HfZrO4 (Pc), N on O's site next to Y on Hf's site, an ordered alloy, in its lowest form at each charge
functional: r²SCAN
remark: not checked against measurements
defect relaxation volume in charge state +3 at E<sub>F</sub> = E<sub>VBM</sub>: 14.8 Å^3
Ω<sub>rel</sub> for q = +3 with E<sub>F</sub> at the conduction-band minimum: 21.0 Å^3

4H-silicon carbide, complex of a substitutional Ti impurity at the Si site and a substitutional S impurity at the C site, lowest formation energy configuration for each q
functional: DD-r²SCAN
remark: not checked against measurements
defect relaxation volume in charge state +1 at E<sub>F</sub> = E<sub>VBM</sub>: 14.7 Å^3
Ω<sub>rel</sub> for q = +1 with E<sub>F</sub> at the conduction-band minimum: 15.2 Å^3
strain derivative of the defect formation energy, dE_f/dε, for biaxial tension in the (001) plane, q = +1, E<sub>F</sub> at the VBM: -557 meV/%
lowest slope of formation energy vs. tensile strain among defect orientations, uniaxial stress along [100], charge +1, Fermi level at the valence band maximum: -228 meV/%
max. dE_f/dε over orientations (uniaxial stress ∥ [100], tensile ε > 0, q = +1, E<sub>F</sub> = E<sub>VBM</sub>): -211 meV/%